Simulation summary

BiGaBa₂O in P2₁/m by r2SCAN+rVV10 → per-atom electron population of the occupied Bi(6s) states 1.7, occupied Bi 6s band center relative to the valence band maximum -10.47 eV, per-atom electron population of the occupied Bi(6p) states 4.2, occupied Bi 6p band center relative to the valence band maximum -1.79 eV, per-atom electron population of the occupied O(2p) states 5.1, occupied O 2p band center relative to the valence band maximum -4.00 eV